Simulation summary

When gaseous AlHF2 (name: difluorohydridoaluminium) is calculated with binary-encounter-Bethe (BEB) theory on Hartree-Fock orbitals with an ωB97M-V threshold (remark: not checked against measurements), the total ionization cross section at an incident electron energy of 200 eV is 3.96 Å², the total ionization cross section at an incident electron energy of 500 eV is 2.54 Å² and the total ionization cross section at an incident electron energy of 1000 eV is 1.60 Å². When Ca on Si's site in diamond cubic Si [Fd-3m] (charge +1, 1 unpaired electron, Ca relaxed off the site, no free-carrier scattering, 1e20 defects/cm³) is calculated with r²SCAN + T-matrix and Boltzmann transport (remark: this method missed its lab check on dopants that give free carriers; leaves out scattering by the defect's spin or reorientation; rough, as its spin state depends on the k-points; rough, as an atom is too loosely held to be harmonic; its structure depends on the supercell's size), the lattice thermal conductivity reduction at 300 K is 73 % and the defect-induced thermal resistivity at 300 K is 16 m K/kW.